According to r2SCAN+rVV10, a free-standing (-101) film of 8 cation layers cut from monoclinic (P21/c) Hf0.5Zr0.5O2 (Hf and Zr in alternate planes, in-plane lattice relaxed, with areas as cut, bare) (remark: not checked against measurements) has a specific surface energy (mean of both faces) of 1.7 J/m2, a relative energy with the bulk monoclinic (P21/c) phase set to zero of 460.0 meV per cation and an absolute difference in E_vac between the top and bottom surfaces of 0.00 eV. At the PBEsol on r2SCAN+rVV10 geometries level, a substrate-free HfO2 film 5 cation layers thick, cut parallel to the (001) plane of the monoclinic P21/c crystal (bare) (remark: not checked against measurements) shows a specific surface energy (mean of both faces) of 1.7 J/m2, a relative energy with the bulk monoclinic (P21/c) phase set to zero of 557.6 meV per cation and an absolute difference in E_vac between the top and bottom surfaces of 0.01 eV. According to r2SCAN on r2SCAN+rVV10 geometries, a freestanding corundum-type Al2O3 (α phase, R-3c) nanosheet with (01-12) faces and a thickness of 8 cation layers (indexed on a 4.8 × 4.8 × 13.0 Å cell, with 1 NH3 taken up on each face per 24 Å² cell) (remark: not checked against measurements) has a specific surface energy (mean of both faces, relative to the crystal and free NH3 at 0 K) of 1.0 J/m2, an excess energy over the bulk corundum-type α phase (space group R-3c) and isolated NH3 at 0 K of 187.6 meV per cation and a binding energy per adsorbed NH3 relative to the pristine film (negative for favorable binding) of -1.463 eV. According to r2SCAN on r2SCAN+rVV10 geometries, an unsupported (100) nanosheet comprising 6 cationic layers of antipolar Pbca-ZrO2 (indexed on a 10.1 × 5.3 × 5.1 Å cell, with 1 HCl taken up on each face per 27 Å² cell) (remark: not checked against measurements) has a specific surface energy (mean of both faces, relative to the crystal and free HCl at 0 K) of 0.7 J/m2, a total energy referenced to the bulk monoclinic (P21/c) crystal and isolated HCl molecules at T = 0 K of 232.6 meV per cation, an energy of the parent bulk crystal relative to the bulk monoclinic (P21/c) phase of 39.8 meV per cation and a binding energy per adsorbed HCl relative to the pristine film (negative for favorable binding) of -1.980 eV.